Simulation summary

Within DFT (PBEsol), VRh5 in Cmmm, No. 65 (remark: without LO-TO splitting) is found to have a highest phonon wavenumber at q = 0 (without LO–TO splitting) of 273 cm^-1.

Sb2Se2S in C2/m was studied in r²SCAN+D3(BJ), where its volume equals 26.0 Å^3/atom.